r²SCAN+rVV10 run on a-Ge–Te–Se (47 at.% Ge, 27 at.% Te and 26 at.% Se) (remark: a learned potential made the glass) finished: harmonic heat capacity (100 K) = 0.209 J/(g K), harmonic heat capacity (150 K) = 0.242 J/(g K), harmonic heat capacity (200 K) = 0.257 J/(g K), harmonic heat capacity (250 K) = 0.265 J/(g K), harmonic heat capacity (300 K) = 0.269 J/(g K), harmonic heat capacity (400 K) = 0.274 J/(g K)
r²SCAN+rVV10 run on a-Ge0.6Bi0.34Si0.06Ox (remark: a learned potential made the glass) finished: harmonic heat capacity (100 K) = 0.168 J/(g K), harmonic heat capacity (150 K) = 0.235 J/(g K), harmonic heat capacity (200 K) = 0.286 J/(g K), harmonic heat capacity (250 K) = 0.325 J/(g K), harmonic heat capacity (300 K) = 0.356 J/(g K), harmonic heat capacity (400 K) = 0.397 J/(g K)
r²SCAN+rVV10 run on amorphous silicon zirconium oxide (Zr/(Si+Zr) = 0.09) (remark: a learned potential made the glass; the cells have voids) finished: harmonic heat capacity (100 K) = 0.246 J/(g K), harmonic heat capacity (150 K) = 0.386 J/(g K), harmonic heat capacity (200 K) = 0.504 J/(g K), harmonic heat capacity (250 K) = 0.602 J/(g K), harmonic heat capacity (300 K) = 0.685 J/(g K), harmonic heat capacity (400 K) = 0.811 J/(g K)
r²SCAN+rVV10 run on a-Hf0.62Al0.27Zr0.11Ox (remark: a learned potential made the glass) finished: harmonic heat capacity (100 K) = 0.127 J/(g K), harmonic heat capacity (150 K) = 0.196 J/(g K), harmonic heat capacity (200 K) = 0.253 J/(g K), harmonic heat capacity (250 K) = 0.297 J/(g K), harmonic heat capacity (300 K) = 0.330 J/(g K), harmonic heat capacity (400 K) = 0.373 J/(g K)
r²SCAN+rVV10 run on a-Ge–Sb–Se (20 at.% Ge, 27 at.% Sb and 53 at.% Se) (remark: a learned potential made the glass) finished: harmonic heat capacity (100 K) = 0.205 J/(g K), harmonic heat capacity (150 K) = 0.239 J/(g K), harmonic heat capacity (200 K) = 0.255 J/(g K), harmonic heat capacity (250 K) = 0.263 J/(g K), harmonic heat capacity (300 K) = 0.268 J/(g K), harmonic heat capacity (400 K) = 0.273 J/(g K)
r²SCAN+rVV10 run on a-Ge–S (29 at.% Ge and 71 at.% S) (remark: a learned potential made the glass) finished: harmonic heat capacity (500 K) = 0.541 J/(g K), harmonic heat capacity (600 K) = 0.549 J/(g K)
DFT (r2SCAN) run on molybdenum-cobalt metallic glass (70 at.% Mo and 30 at.% Co) (remark: a learned potential made the glass; some cells are partly ordered) finished: harmonic heat capacity (100 K) = 0.183 J/(g K), harmonic heat capacity (150 K) = 0.234 J/(g K), harmonic heat capacity (200 K) = 0.257 J/(g K), harmonic heat capacity (250 K) = 0.269 J/(g K), harmonic heat capacity (300 K) = 0.277 J/(g K), harmonic heat capacity (400 K) = 0.284 J/(g K)
r²SCAN+rVV10 run on a-Si–O (92 at.% Si and 8 at.% O, 2.261 g/cc) (remark: a learned potential made the glass) finished: harmonic heat capacity (500 K) = 0.838 J/(g K), harmonic heat capacity (600 K) = 0.861 J/(g K)
r²SCAN+rVV10 run on amorphous tin indium oxide (Sn0.72In0.28O1.86) (remark: a learned potential made the glass) finished: harmonic heat capacity (100 K) = 0.156 J/(g K), harmonic heat capacity (150 K) = 0.232 J/(g K), harmonic heat capacity (200 K) = 0.292 J/(g K), harmonic heat capacity (250 K) = 0.336 J/(g K), harmonic heat capacity (300 K) = 0.369 J/(g K), harmonic heat capacity (400 K) = 0.410 J/(g K)
r²SCAN+rVV10 run on a-Sb–Te–Se (23 at.% Sb, 38 at.% Te and 39 at.% Se) (remark: a learned potential made the glass) finished: harmonic heat capacity (100 K) = 0.188 J/(g K), harmonic heat capacity (150 K) = 0.210 J/(g K), harmonic heat capacity (200 K) = 0.219 J/(g K), harmonic heat capacity (250 K) = 0.223 J/(g K), harmonic heat capacity (300 K) = 0.226 J/(g K), harmonic heat capacity (400 K) = 0.229 J/(g K)
r²SCAN+rVV10 run on amorphous Al39Si31Hf21Zr9 oxynitride with 44% N (remark: a learned potential made the glass) finished: harmonic heat capacity (100 K) = 0.153 J/(g K), harmonic heat capacity (150 K) = 0.251 J/(g K), harmonic heat capacity (200 K) = 0.336 J/(g K), harmonic heat capacity (250 K) = 0.405 J/(g K), harmonic heat capacity (300 K) = 0.461 J/(g K), harmonic heat capacity (400 K) = 0.540 J/(g K)
DFT (r2SCAN) run on Ni–Au–P metallic glass (44 at.% Ni, 31 at.% Au and 25 at.% P) (remark: a learned potential made the glass; the alloy has partly unmixed) finished: harmonic heat capacity (100 K) = 0.161 J/(g K), harmonic heat capacity (150 K) = 0.201 J/(g K), harmonic heat capacity (200 K) = 0.223 J/(g K), harmonic heat capacity (250 K) = 0.236 J/(g K), harmonic heat capacity (300 K) = 0.243 J/(g K), harmonic heat capacity (400 K) = 0.252 J/(g K)
r²SCAN+rVV10 run on a-Ba0.4Hf0.3Zr0.3Ox (remark: a learned potential made the glass) finished: harmonic heat capacity (500 K) = 0.368 J/(g K), harmonic heat capacity (600 K) = 0.377 J/(g K)
DFT (r2SCAN) run on Fe–Co–Hf metallic glass (54 at.% Fe, 28 at.% Co and 18 at.% Hf) (remark: a learned potential made the glass) finished: harmonic heat capacity (100 K) = 0.188 J/(g K), harmonic heat capacity (150 K) = 0.244 J/(g K), harmonic heat capacity (200 K) = 0.272 J/(g K), harmonic heat capacity (250 K) = 0.287 J/(g K), harmonic heat capacity (300 K) = 0.295 J/(g K), harmonic heat capacity (400 K) = 0.304 J/(g K)
r²SCAN+rVV10 run on a-As–S (38 at.% As and 62 at.% S) (remark: a learned potential made the glass) finished: harmonic heat capacity (500 K) = 0.496 J/(g K), harmonic heat capacity (600 K) = 0.502 J/(g K)
DFT (r2SCAN) run on Fe–Si–B–P metallic glass (70 at.% Fe, 7 at.% Si, 5 at.% B and 18 at.% P) (remark: a learned potential made the glass) finished: harmonic heat capacity (100 K) = 0.249 J/(g K), harmonic heat capacity (150 K) = 0.351 J/(g K), harmonic heat capacity (200 K) = 0.410 J/(g K), harmonic heat capacity (250 K) = 0.445 J/(g K), harmonic heat capacity (300 K) = 0.468 J/(g K), harmonic heat capacity (400 K) = 0.492 J/(g K)
DFT (r2SCAN) run on amorphous Ni83B17 (remark: a learned potential made the glass) finished: harmonic heat capacity (100 K) = 0.228 J/(g K), harmonic heat capacity (150 K) = 0.320 J/(g K), harmonic heat capacity (200 K) = 0.375 J/(g K), harmonic heat capacity (250 K) = 0.409 J/(g K), harmonic heat capacity (300 K) = 0.431 J/(g K), harmonic heat capacity (400 K) = 0.456 J/(g K)
r²SCAN+rVV10 run on a-Ge–Sb–Te (17 at.% Ge, 18 at.% Sb and 65 at.% Te) (remark: a learned potential made the glass) finished: harmonic heat capacity (500 K) = 0.211 J/(g K), harmonic heat capacity (600 K) = 0.211 J/(g K)
DFT (r2SCAN) run on W–Zr metallic glass (52 at.% W and 48 at.% Zr) (remark: a learned potential made the glass) finished: harmonic heat capacity (500 K) = 0.176 J/(g K), harmonic heat capacity (600 K) = 0.177 J/(g K)
r²SCAN+rVV10 run on amorphous zirconium silicon hafnium oxide (Si/(Zr+Si+Hf) = 0.29, Hf/(Zr+Si+Hf) = 0.08) (remark: a learned potential made the glass) finished: harmonic heat capacity (500 K) = 0.576 J/(g K), harmonic heat capacity (600 K) = 0.601 J/(g K)
r²SCAN+rVV10 run on amorphous Si48Se29Te23 (remark: a learned potential made the glass) finished: harmonic heat capacity (100 K) = 0.204 J/(g K), harmonic heat capacity (150 K) = 0.259 J/(g K), harmonic heat capacity (200 K) = 0.296 J/(g K), harmonic heat capacity (250 K) = 0.319 J/(g K), harmonic heat capacity (300 K) = 0.335 J/(g K), harmonic heat capacity (400 K) = 0.352 J/(g K)
r²SCAN+rVV10 run on amorphous Ge40Sb14Te46 (remark: a learned potential made the glass) finished: harmonic heat capacity (100 K) = 0.187 J/(g K), harmonic heat capacity (150 K) = 0.212 J/(g K), harmonic heat capacity (200 K) = 0.222 J/(g K), harmonic heat capacity (250 K) = 0.228 J/(g K), harmonic heat capacity (300 K) = 0.231 J/(g K), harmonic heat capacity (400 K) = 0.234 J/(g K)
r²SCAN+rVV10 run on a-Si-Al-O-N (cation ratio Si:Al = 53:47, N/(N+O) = 0.39) (remark: a learned potential made the glass) finished: harmonic heat capacity (100 K) = 0.207 J/(g K), harmonic heat capacity (150 K) = 0.370 J/(g K), harmonic heat capacity (200 K) = 0.515 J/(g K), harmonic heat capacity (250 K) = 0.638 J/(g K), harmonic heat capacity (300 K) = 0.740 J/(g K), harmonic heat capacity (400 K) = 0.888 J/(g K)
r²SCAN+rVV10 run on amorphous Si52Al35Y13 oxynitride with 15% N (remark: a learned potential made the glass) finished: harmonic heat capacity (500 K) = 0.869 J/(g K), harmonic heat capacity (600 K) = 0.920 J/(g K)